Calculated properties

1. wurtzite GaN (P63mc), Fe on Ga's site next to P on N's site, charge -1, Cs symmetry, local vibrational mode: the highest of 3, mainly a stretch of Ga-P, in a phonon gap: HSE06 at r2SCAN's lattice (remark: its lab check passed, but had no case like this) harmonic vibrational wavenumber 477 cm⁻¹
2. diamond(100)-(2×1) with H on both atoms of every dimer, one each, etch step (*C)2(*CH)CH + H(g) → (*C)2CH2 + *CH• (H• breaking the C-C dimer bond), simulation cell with a 1.01 nm² cross-section parallel to the surface: transition-state theory on rev-vdW-DF2//r2SCAN+rVV10 (remark: r2SCAN+rVV10 missed its lab check on barriers; semilocal DFT tends to lower or remove radicals' barriers) log10(rate/s⁻¹) per free site, from the gas at 1 Torr and 25 °C -16.6, log10(rate/s⁻¹) per free site, from the gas at 1 Torr and 250 °C -7.2, log10(rate/s⁻¹) per free site, from the gas at 1 Torr and 600 °C -2.1, common logarithm of the elementary-step rate constant in s⁻¹ at 25 °C, referenced to the adsorbed state -11.9
3. reaction Si(OH)₂(CH₃)(OSiH₃) + H₂O₂ → Si(OH)₂(OCH₃)(OSiH₃) + H₂O in aqueous solution, purely implicit solvation in pure water, undissociated molecules at 1 M: ωB97M-V/C-PCM//B3LYP-D4 (remark: checked against only a few measurements) ΔG at 25 °C -328.5 kJ/mol
4. reaction Ti(CH3)2Cp2* + H* → Ti(CH3)2(Cp)* + CpH* on Si-terminated TiSi(210) (axes b < c < a): optB88-vdW//rev-vdW-DF2 (remark: the same calculation in rev-vdW-DF2 missed its lab check; the path may rise further; only an estimate, as no saddle converged) energy barrier measured from the isolated adsorbed reactants 1.35 eV
5. aqueous reaction in which the HO₂⁻ anion oxidizes the silicon–germanium bond of the SiGe model cluster SiF₃-GeH₃, explicit solvation by 3 extra H2O, etchant conc. 1 M, nonconcerted oxidation, alternate mechanism to the lowest found: ωB97M-V/SMD//B3LYP-D4 (remark: this method missed its lab check; rough, as a constrained structure stands in for a saddle; ωB97M-V's barriers for Ge and SiGe are far above those from measured etch rates) Gibbs free energy of activation ΔG‡ at 25 °C for the greatest climb from the reactants or any previously reached minimum 62.0 kJ/mol
6. rock salt Al0.67Sc0.33N with Ti on 8.33% of the cation sites and C on 8.33% of the anion sites, stress-free, one quasi-random Al28Sc16Ti4C4N44 cell: r2SCAN (remark: the same calculation in r2SCAN+rVV10 missed its lab check; sensitive to the k-mesh or electronic state) ΔE relative to wurtzite 109.8 meV per formula unit
7. bare (100) facet of NiO, etch step CH2F2(g) → CH2F (on 1 Ni and 1 O) + F (on 1 Ni) (CH2F2 breaking its C-F bond), simulation cell with a 1.38 nm² cross-section parallel to the surface: HSE06-D3(BJ)//r2SCAN+rVV10 (remark: not checked against measurements; a lower path may exist; no Hubbard U) activation energy E_a, referenced to the adsorbed state 2.62 eV, transition state energy with respect to the separated reactants 2.31 eV, E_b,rev 2.49 eV, effective barrier, defined as the largest rise from any state to a later state 2.62 eV
8. first saddle point for Zr-N bond cleavage in ZrF₃-NH₂, a cluster model of an oxidised zirconium nitride surface, by HF in water, 3 further explicit waters, etchant at 1 mol/L, a path on which the metal first binds the new group; at this point: Zr-F forms and H transfer: B3LYP-D4/C-PCM Zr–N distance to the leaving group 2.327 Å, imaginary frequency magnitude 121 cm⁻¹, length of the partially formed Zr-F bond 3.041 Å, ∠(forming bond, bond to LG) 146 degrees
9. gaseous Ga(tBu)2, name: bis(tert-butyl)gallium: binary-encounter-Bethe (BEB) theory on G0W0 levels//ωB97X-D3(BJ) (remark: not checked against measurements) k_iz (Maxwellian, T_e = 2 eV) 1.3e-15 m³/s, k_iz (Maxwellian, T_e = 3 eV) 7.6e-15 m³/s, k_iz (Maxwellian, T_e = 5 eV) 4.2e-14 m³/s, k_iz (Maxwellian, T_e = 10 eV) 2e-13 m³/s
10. bare (111)-oriented copper surface, surface Cu atom (bonded to 9 Cu, and to O of the adsorbate; 0.1 Å above the adsorbate-free surface's top heavy atom; one of 2 alike) beside intact adsorbed SiMe2(OMe)2, at a coverage of 1.14/nm²: r2SCAN on r2SCAN+rVV10 geometries ground-state q_Bader(Cu) 0.12 e, Bader charge of Cu with the core hole (hole charge included) 0.61 e
11. gaseous PMe2(OiPr), name: isopropoxydimethylphosphine: G0W0@ωB97X-D3(BJ)//ωB97X-D3(BJ) binding energy of occupied level 7, counted from the highest, with levels of like energy grouped 13.4 eV, binding energy of occupied level 8, counted from the highest, with levels of like energy grouped 14.0 eV, binding energy of occupied level 9, counted from the highest, with levels of like energy grouped 14.7 eV, binding energy of occupied level 10, counted from the highest, with levels of like energy grouped 15.2 eV, binding energy of occupied level 11, counted from the highest, with levels of like energy grouped 15.6 eV, binding energy of occupied level 12, counted from the highest, with levels of like energy grouped 16.0 eV
12. a-Al₂O₃ on a-InGaZnO₄, Al atom (bonded to 3 O at 1.75 to 1.77 Å and 1 N at 1.88 Å; bonded to the added N; 1.8 Å into the amorphous Al2O3 from the interface) at an O vacancy with 2 N in place of 2 O beside it (charge +3; spin moment 1 μB; 0.5 Å into the amorphous Al2O3 from the interface) in a stack: HSE06 (remark: one small model of the interface; includes a wider rearrangement of the stack; an unsure alignment; atoms move off their sites) ground-state intrinsic atomic orbital charge q_IAO of Al 1.31 e